First-principles data

| formula | system | theory | remark | Φ_bare [eV] |
|---|---|---|---|---|
| bare Ir(111) | ordered monolayer of the carboxylic acid C9H18O2 (R-COOH → RCOO* + ½ H2, R = octyl), 3.93 molecules per nm², 1 per cell | optB88-vdW on rev-vdW-DF2 geometries | not checked against measurements; noisy by about 0.05 eV | 5.77 |